Simulation summary

1. HfZrN [Cmmm]: r2SCAN+SOC DOS near EF (about ±0.2 eV) 0.412 states/eV per atom